| Compound | System | Method | Shortest bond from adsorbate N to surface Al [Å] | Longest N-H bond length within the adsorbate [Å] |
|---|---|---|---|---|
| NH3 on Al/Co-terminated CoAl(110) with 6.6 preadsorbed Al(CH3) per nm² | 0.91 nm² cell | rev-vdW-DF2 | 2.12 | 1.03 |